First-principles data

## isolated slab with 6 metal-atom layers built from bulk P42/nmc HfO2 in the (001) orientation, lattice allowed to relax in the film plane, areas evaluated as cut, nothing adsorbed, axes of the 3.6 × 3.6 × 5.2 Å cell
r²SCAN+rVV10 results
remark: not checked against measurements; the film left that phase as it relaxed, and what it became depends on the search
cation sublattice layer spacing L1–L2 (L1 at the surface, both faces averaged): 2.436 angstrom
cation sublattice layer spacing L2–L3 (L1 at the surface, both faces averaged): 2.727 angstrom
cation sublattice layer spacing L3–L4 (L1 at the surface, both faces averaged): 2.426 angstrom